{"compound": "Mg3Y6Al2In", "space_group": "Immm", "method": "LDA", "remark": "doubtful: it includes the strain energy of another functional's geometry", "E_form [eV atom⁻¹]": -0.3}
{"compound": "monoclinic BaGeAs₂O₈", "space_group": "No. 12", "system": "biaxial ε_∥ = +1%, (001) plane", "method": "SevenNet-l3i5+D3(BJ) (machine-learned potential)", "total energy per atom referenced to zero strain [meV per atom]": 1.434, "average in-plane normal stress (+ tensile, − compressive) [GPa]": 1.586}
{"compound": "BaPd2P2", "space_group": "I4/mmm", "method": "MACE-MPA-0 (machine-learned potential)", "C44 [GPa]": 25.56, "Voigt-Reuss-Hill Poisson ratio ν_VRH": 0.320, "longitudinal wave velocity of the polycrystalline aggregate [km/s]": 3.891, "speed of sound (shear waves, polycrystal) [km/s]": 2.002, "Debye temperature Θ_D from the average sound velocity [K]": 240.2}
{"compound": "Sr2IrAuC", "space_group": "P4/mmm", "method": "r²SCAN", "ρλ along the c-axis [10⁻¹⁶ Ω m²]": 8.242}
{"compound": "cubic Nb₃Rh", "space_group": "No. 225", "method": "RPA@r2SCAN", "relative energy vs. the Pm-3n polymorph [meV per atom]": 48.03}
{"compound": "trigonal Mg₆TeS₅", "space_group": "No. 157", "method": "PBEsol", "birefringence n_∥ − n_⊥ relative to the optic axis": 0.042}
{"compound": "KNaMg2As2", "space_group": "P4mm", "method": "r²SCAN", "remark": "without LO-TO splitting", "highest optical phonon frequency at Γ [cm⁻¹]": 306}
{"compound": "famatinite-type In₀.₇₅Ga₀.₂₅As", "method": "PBEsol", "remark": "without LO-TO splitting", "highest optical phonon frequency at Γ [cm⁻¹]": 243}
{"compound": "Fe4CoSn", "space_group": "P4/mmm", "method": "r²SCAN", "a-axis length [angstrom]": 3.053, "cell length c [angstrom]": 8.489, "density [g/cm3]": 8.418, "average nearest-neighbour interatomic distance [angstrom]": 2.541, "average distance from Sn to its 14 nearest neighbors [angstrom]": 2.844}
{"compound": "tetragonal ZnTl₂Se₄", "space_group": "No. 121", "method": "r2SCAN+rVV10", "average electron effective mass [mₑ]": 0.06}
{"compound": "tetragonal SrAg₂Zn₂", "space_group": "No. 139", "method": "HSE06", "remark": "doubtful: it relaxed to a cell whose proportions differ from the given one's by over 8%", "density of states N(E) averaged over approximately E_F ± 0.2 eV [states/eV per atom]": 0.404}
{"compound": "tetragonal NbCuZn₂", "space_group": "No. 123", "method": "HSE06", "E_form [eV atom⁻¹]": -0.1}
{"compound": "rhombohedral CdTlPSe", "space_group": "No. 160", "method": "GAM", "wavenumber of the lowest-lying optical phonon at the Brillouin zone centre (negative if imaginary) [cm⁻¹]": 37.18}
{"compound": "monoclinic Sn₂Pb₃Se₆", "space_group": "No. 5", "method": "r2SCAN+SOC", "average volume per atom [A^3/atom]": 30}
{"compound": "AlPt", "space_group": "P4/mmm", "method": "r²SCAN", "average volume per atom [A^3/atom]": 14}
{"compound": "tetragonal ordered Hf₁.₅Ti₀.₅Rh", "space_group": "No. 99", "system": "biaxial ε_∥ = -0.75%, (001) plane", "method": "TASK", "density of states N(E) averaged over approximately E_F ± 0.2 eV [states/eV per atom]": 0.582}